First-principles data

HSE06 run on Ag1 Rh1 Te4 (No. 10), (100) surface plane, 10.2 Å slab finished: WF = 5.40 eV
PBEsol run on Ti2MoAl, (110) film, about 14 Å thick, with Ta for the outermost Ti finished: WF = 4.98 eV
HSE06 run on Nb1 W1 (No. 227), (111) surface plane, 11.1 Å slab finished: WF = 3.51 eV
r²SCAN run on Hf1 Mo1 O4 (No. 65), (100) surface plane, 13.4 Å slab finished: WF = 5.20 eV
PBEsol run on Au1 Mn1 Zn2 (No. 119), (100) surface plane, 6.0 Å slab finished: WF = 4.41 eV
r2SCAN+D3(BJ) run on Hf1 Nb1 S2 Te2 (No. 10), two-dimensional structure, 1-layer finished: WF = 4.78 eV
LDA run on P1 Si1 Ta1 (No. 129), (100) surface plane, 10.2 Å slab finished: WF = 4.84 eV
HSE06 run on Fe1 Ge1 Mn1 (No. 62), (001) surface plane, 11.2 Å slab finished: WF = 4.23 eV
r²SCAN run on Ir1 Rh1 W2 (No. 139), (100) surface plane, 7.7 Å slab finished: WF = 4.76 eV
PBEsol run on Ni1 Pd1 Sn4 (No. 123), (101) surface plane, 3.7 Å slab finished: WF = 4.25 eV
PBEsol+U run on Br2 Co1 O3 Sb2, substitutional Pb impurity at the Sb site (Pb_Sb) in a sheet, 12.5% Pb substitution (remark: not the ground state; doubtful) finished: WF = 5.88 eV
EV93 run on Co2NiAl3 (P4/mmm), (101) surface, 10.7 Å film finished: WF = 3.70 eV
r²SCAN run on Sr2Ga2Ge (C2/m), (001) surface, 10.5 Å film finished: WF = 2.68 eV
PBEsol run on W2Al, (11-20) film, about 13 Å thick ({110} on the underlying cubic axes), with Ge for the outermost Al finished: WF = 4.76 eV
PBEsol run on MnCo4Pd (P2/m), (110) surface, 8.9 Å film finished: WF = 4.57 eV
r2SCAN+SOC run on Ca6PdBi2 (P-62m), (10-10) surface, 14.5 Å film finished: WF = 2.83 eV
AM05 run on Au6Ag5In (Immm), (001) surface, 12.2 Å film finished: WF = 4.33 eV
r²SCAN run on Co4 Mn1 Ni4, slab cut parallel to the (100) plane, about 11 Å thick, orientation given in the ordered crystal's axes, with platinum in place of the outermost nickel finished: WF = 4.93 eV
PBEsol run on Fe3 Sn1 (No. 221), (111) surface plane, 6.5 Å slab finished: WF = 4.60 eV
HISS run on ordered ScTa0.5Nb0.5Ge, slab cut parallel to the (001) plane, thickness ≈ 15 Å, Zr substituted for the outermost Sc finished: WF = 2.71 eV
r²SCAN run on Ge3 Ni1 Ti4 (No. 140), (100) surface plane, 9.7 Å slab (remark: doubtful) finished: WF = 3.94 eV
HSEsol run on Al2 Pt8 Rh1 (No. 12), (001) surface plane, 17.7 Å slab finished: WF = 4.95 eV
vdW-DF-cx run on Ni1 Ru2 Sc3 (No. 123), (110) surface plane, 6.7 Å slab finished: WF = 4.23 eV
HSE06 run on Ti4AuInC2 (P-6m2), (11-20) surface, 7.7 Å film finished: WF = 3.45 eV
r²SCAN run on Ni1 Rh2 (No. 164), (10-10) surface plane, 9.1 Å slab (remark: doubtful) finished: WF = 4.78 eV
HISS run on B4 Mn1, slab cut parallel to the (010) plane, around 11 Å in thickness (remark: doubtful) finished: WF = 5.86 eV
PBEsol run on Co1 Cr1 O4 (No. 63), (110) surface plane, 13.4 Å slab (remark: doubtful) finished: WF = 4.72 eV
r2SCAN+SOC run on Al1 Cr1 Hf1 Ru1 (No. 216), (110) surface plane, 11.0 Å slab finished: WF = 4.42 eV
vdW-DF2 run on SrIn2Bi (Pmmn), (100) surface, 7.3 Å film (remark: doubtful) finished: WF = 3.09 eV
r²SCAN run on ordered YGa0.2Al0.8 (No. 123), (101) surface plane, 10.5 Å slab finished: WF = 3.44 eV
HISS run on Mn3 N1, slab cut parallel to the (11-20) plane, thickness ≈ 8 Å, Re substituted for the outermost Mn (remark: doubtful: this k-mesh is coarse for a metal) finished: WF = 4.74 eV
vdW-DF2 run on Al1 Ca1 Ni1 (No. 57), (010) surface plane, 11.2 Å slab finished: WF = 3.50 eV